Simulation summary

MS-PBEl predicts that substitutional Zn on the Pt site (Zn_Pt) in Pt2 Si1 (space group No. 139) (1 of 16 replaced) has a density of states within about 0.4 eV of the Fermi level of 0.315 states/eV per atom.

PBEsol gives substitutional Hg on the Al site (Hg_Al) in Al1 Sb1 (space group No. 205) (1 of 16 replaced) a substitution energy of 0.4 eV.

r2SCAN+SOC gives the (010) surface of IrSn4 (space group Ccce) (11.5 Å film) a work function of 4.5 eV.

vdW-DF3-opt2 gives Ir1 Zr1 (space group No. 63) a density of states within about 0.2 eV of the Fermi level of 0.387 states/eV per atom.

r2SCAN+D3(BJ)-ATM gives Ir1 O4 Rb4 (space group No. 87) (remark: not the ground state; doubtful) a hole mass (harmonic mean over directions) of 5.344 m_e.

r2SCAN+rVV10 gives Cr1 Sb3 Se8 (space group No. 166) a volume of 25 Å³ per atom.

r2SCAN+D4 gives the (11-20) surface of Li2Ba2SbBi (space group P-6m2) (4.9 Å film) a calculated band gap of 0.9 eV.

PBEsol+DMFT predicts that Ga3 Ir2 Rh1 Zr3 (space group No. 189) has a largest lasting moment of a d shell in the paramagnet of 0.053 μB, a largest instantaneous moment of a d shell of 1.181 μB and a mass enhancement of the quasiparticles of 1.015.

PBEsol gives a (100)-oriented surface of As2 Ba1 Mg1 Sr1 (space group No. 36) (thickness t = 6.8 Å) a surface energy of 0.9 J/m².

HSE06 predicts that a (100)-oriented surface of Au1 Sr1 Zn3 (space group No. 107) (thickness t = 4.3 Å) (remark: doubtful: it includes the strain energy of another functional's geometry) has a surface energy of 0.8 J/m².

SevenNet-0 (machine-learned potential) predicts that C1 N3 Nb3 Ti1 (space group No. 160) has a formation energy of -1.0 eV per atom.

PET-OMat-S (machine-learned potential) gives a neutral missing Ru atom (V_Ru) in hexagonal perovskite Ba3LaRu2O9 (30-atom host supercell, chemical potentials taken from the elemental phases) a formation energy of 5.9 eV.